Within r2SCAN, with a whole hole, Zn2GeS4 (space group I-42m) (element: S, hole: whole) is found to have a position of the first maximum in the first derivative of the full-core-hole S K-edge XAS spectrum of 2470.9 eV, a full-core-hole first-peak position in S 1s XAS of 2471.5 eV, a cross-section σ at the first sulfur K-edge NEXAFS peak with a full 1s hole of 0.139 Mb and an energy of the strongest S K-edge peak (full core hole) of 2471.5 eV.